DFT results

formula & case & theory & atomic-sphere magnetic moment of the Si(NH$_2$) group at t = 5.4 fs [Bohr magnetons] & atomic-sphere magnetic moment of the Si(NH$_2$) group at t = 10.84 fs [Bohr magnetons] & atomic-sphere magnetic moment of the Si(NH$_2$) group at t = 17.65 fs [Bohr magnetons] & atomic-sphere magnetic moment of the Si(NH$_2$) group at t = 25.56 fs [Bohr magnetons] & atomic-sphere magnetic moment of the Si(NH$_2$) group at t = 35.01 fs [Bohr magnetons] & atomic-sphere magnetic moment of the Si(NH$_2$) group at t = 45.03 fs [Bohr magnetons] \\
\hline
β-Si3N4(0001) with 6.0 NH2 and 6.0 NH per nm² & recoil ejection of Si(NH2) from the surface, kick along the outward normal to the group Si(NH2) as a whole, which has 3 Si-N bonds to the surface and whose Si lies 2.27 Å below the highest atom, 1.50 nm² cell at 0 K, one trajectory after a recoil of 22.62 eV & r²SCAN molecular dynamics & 0.00 & 0.00 & 0.00 & 0.32 & 0.14 & 0.01 \\